| Compound | Space group | Case | measured | Method | Result |
|---|---|---|---|---|---|
| NaMn₂GaO₄ | I4̄, No. 82 | - | - | DFT-r2SCAN | strain ε of the best symmetry-retaining coincidence lattice with Ni(001) 5.1 %; smallest commensurate supercell area on Ni(001) with at most 2% strain 109 Å²; ε_misfit for the best simple lattice match to Ni(001) without symmetry breaking 5.1 %; ε_misfit on Ni(001) (best simple lattice match) 5.1 % |
| B3 lithium chloride | - | partner: Li(001) | - | DFT-r2SCAN | r2SCAN work of adhesion to Li(001) 0.17 J/m2; r2SCAN wetting ratio with Li(001) 0.19; γ_int with Li(001) (r2SCAN) 0.56 J/m2 |
| HfRe | Pm-3m | - | - | DFT-r2SCAN | modulus of rigidity (G) 83 GPa; modulus of elasticity 222 GPa |
| yttrium selenide fluoride | P4/nmm, No. 129 | - | - | DFT-r2SCAN | E_form -3.2 eV atom⁻¹ |
| MnNiAl | P4/mmm, No. 123 | - | - | DFT-r2SCAN | E_form -0.4 eV atom⁻¹ |
| rhombohedral iron trifluoride | - | - | density = 3.52 g/cm³ (D0_12) | r²SCAN+U | theoretical density 3.66 g/cc |
| Heusler Ni₂MnSb | Fm3̄m, No. 225 | - | - | DFT-PBE | theoretical density 8.76 g/cc; formation energy with respect to competing phases 115 meV/atom; cohesive energy of the solid 4.12 eV atom⁻¹; density of states at the Fermi energy 0.59 per eV per atom |